Simulation summary

* orthorhombic PtSi (Pnma), substitutional B (B_Pt) in the off-centre configuration: PBEsol + defect scattering theory (remark: not checked against measurements; the crystal distorts easily, so it may depend on the cell; a host atom left its site as it relaxed) average residual resistivity per at.% over crystal directions, dilute limit 49.7 μΩ cm per at.%, a-axis residual resistivity per atomic percent in the dilute limit 47.8 μΩ cm per at.%, dilute-limit defect resistivity per at.% for current along b 43.1 μΩ cm per at.%, dilute-limit defect resistivity per at.% for current along c 58.1 μΩ cm per at.%
* solid Ti(C9H15N2)(C5H4tBu)Cl2 (C9H15N2 has SMILES CC(C)c1cc(C(C)C)[n-]n1), molecular solid crystallizing in C2/c, primitive cell containing 4 formula units: rev-vdW-DF2 (remark: this method missed its lab check on differences between like compounds; this functional's sublimation energies depend on the pseudopotentials) sublimation energy excluding zero-point and thermal contributions 140.5 kJ/mol, sublimation enthalpy at 298 K, estimated as the static lattice energy magnitude minus 2RT 135.6 kJ/mol, negative of the intermolecular lattice energy 150.0 kJ/mol, energy change on relaxing an isolated molecule from its crystal geometry -9.5 kJ/mol
* the reaction RuCl2(CO)3* + SiH3* → RuCl(CO)3* + SiH3Cl* on Ru/Si-terminated CsCl-type RuSi(110): rev-vdW-DF2 (remark: this method puts whole depositions too far uphill) reaction energy relative to isolated adsorbed species, without coadsorbate interactions -0.49 eV
* rhombohedral ZnInGaO4 (R3m), B replacing Ga, ordered model, q = +2, B relaxed off-site, without phonon–carrier scattering, n_def = 1×10²⁰ cm⁻³, T = 300 K, BTE-RTA: PBEsol (partly with r2SCAN force constants) + T-matrix and Boltzmann transport (remark: the same calculation in r2SCAN missed its lab check on dopants that give free carriers; the defect's scattering is probably a little low; the real, disordered material conducts heat much less well) frequency below which phonons carry 50% of the heat 1.3 THz, phonon mean-free-path threshold below which 50% of heat conduction occurs 220 nm
* polar o-ZrO2 with 6.25% of the cations replaced by Ga and 1.56% of the O sites left vacant as compensation, ε_biax = +2%, (111) film, one Zr30Ga2O63 SQS, monodomain, axes: 1 long, 3 along P (P = 0 in fluorite): r²SCAN (remark: not checked against measurements; the polar phase is strongly distorted) C44 66 GPa, C55 -19 GPa, C66 70 GPa
* ZrO2 (Pca21), interstitial Co: r2SCAN with HSE06 band edges (remark: a lower state may be missing) ZPL energy for electron capture by the +2 charge state 2.91 eV, Franck-Condon shift d_FC for capture of an electron by a center of charge +2 1.13 eV, average phonon energy for electron capture in charge state +2 68 meV, lower-bound estimate of the Huang–Rhys parameter S for electron trapping in charge state +2 16.7, classical ΔE_b for nonradiative electron capture at charge +2 0.70 eV, PL FWHM (300 K, electron capture, initial charge +2) 0.70 eV
* 4H-SiC(0001) slab whose top-layer Si atoms are each capped with a single H, etch step (*C)3SiH + H2O(g) → (*C)3Si(OH) + H2(g) (H2O replacing H), 0.98 nm² surface cell: RPBE//r2SCAN+rVV10 (remark: r2SCAN+rVV10 missed its lab check on barriers; on the hexagonally stacked one of this polytype's two terraces) activation energy from the adsorbed state 2.00 eV, transition-state energy relative to the separated reactants 2.02 eV, energy barrier for the back reaction from the adsorbed product complex 2.63 eV
* HfO2:Ba (3.12 cat%) in the monoclinic P21/c phase with compensating V_O on 1.56% of sites, on a (111) polar-phase template at -1% epitaxial strain, in its own energetically favored orientation, one Hf31BaO63 quasirandom configuration: r2SCAN+rVV10 (remark: not checked against measurements) calculated E_g (counting any defect levels) 4.57 eV
* the reaction Al(N(CH3)2)2(Me-amd)* → Al(N(CH3)2)(Me-amd)* + N(CH3)2* on Al-terminated θ-CuAl2(001), Me-amd: N,N'-dimethylacetamidinate: RPBE//rev-vdW-DF2 (remark: this method puts whole depositions too far uphill) reaction energy relative to isolated adsorbed species, without coadsorbate interactions -0.06 eV
* In-Ga-Zn oxide (amorphous, 1:3:2 metal atomic ratio), O atom (bonded to 1 Ga and 2 Zn; 2.74 Å from the defect) at interstitial H (charge -1; as H on metal; nearest metals Ga at 1.6 Å, Zn at 2.0 Å, Ga at 2.6 Å, Ga at 2.9 Å and Ga at 3.0 Å): r²SCAN (remark: not checked against measurements; a learned potential made the glass; usually not the lowest form at this charge; without the cell's charged background, about 0.2 eV higher per unit of positive charge; with the core hole its sign may differ) initial-state O 1s core-level binding energy shift relative to the O average in the defect-free film -0.50 eV, O 1s binding energy shift in the initial-state approximation, relative to the same atom without the defect 0.00 eV
* one Sr atom on free-standing pristine graphene, where it lands: r2SCAN+rVV10 q_Bader(Sr) 0.89 e, minimum Sr–C separation 2.88 Å
* hydroxylated α-cristobalite SiO2(101) (single silanols, 4.9 OH/nm²), C atom (bonded to 3 H and N; one of 6 alike) of intact adsorbed Ga(NMe2)3, areal coverage of 0.61 per square nanometer: HSE06 ΔSCF on r2SCAN+rVV10 geometries (remark: its lab check passed, but had no case like this; at best metastable, as a reacted form is lower) C 1s core-electron binding energy (CEBE) from the adsorbate-free substrate's vacuum level on a scale anchored to one measured line 291.28 eV
* Ir (fcc) sigma-9 (114)[1-10] symmetric tilt boundary containing Al, Ir substitutional site, 2.7 Å off the boundary plane, 1 solute/1.25 nm²: r²SCAN (remark: this method missed its lab check) segregation energy from substitutional solution in bulk iridium (negative when the solute is bound) -0.21 eV
* gaseous PtI2: PBE0-D3(BJ) (remark: spin-orbit coupling is treated only roughly) dipole moment 0.00 D, highest occupied molecular orbital (HOMO) energy -7.64 eV, calculated E_gap (HOMO-LUMO) 2.73 eV, E_ZPE 3.0 kJ/mol, entropy at 298 K and standard pressure 319 J/(mol K), harmonic vibrational frequency of the most intense IR band 253 cm-1
* Ge at the Σ17 (530)[001] symmetric tilt grain boundary in bcc Mo, one solute atom per 0.87 nm²: RPBE (remark: only its sign in r2SCAN was checked against measurements) ΔW_sep per solute atom (Rice-Wang), solute at the most stable site of either fracture surface, negative for embrittlement -1.62 eV
* CoO(Me-amd) adsorbed on the Co(0001) surface, Me-amd: N,N'-dimethylacetamidinate: rev-vdW-DF2 intramolecular Co–O bond length of the adsorbed species 1.88 Å